{"compound": "δ-ZnCl2(100) surface", "system": "top Zn atom (originally bonded to 4 Cl) carrying 2 py (py = pyridine), surface area of 1.82 nm² per cell", "method": "r²SCAN+rVV10", "q_Bader(Zn) [e]": 1.22, "net Bader charge of all ligands [e]": 0.29, "outward displacement Δz of the zinc atom [Å]": 1.37, "shortest Zn-surface bond distance, d_min [Å]": 2.26, "residual coordination number of the Zn atom to the surface": 2}